Calculated properties

| crystal | symmetry | method | result |
|---|---|---|---|
| Rb2Na2HfS4 | C222 | TPSS | calculated lowest direct bandgap 3.298 eV |
| CuAlS2 | C2 | PBEsol | Debye temperature from elastic wave velocities 259.9 K |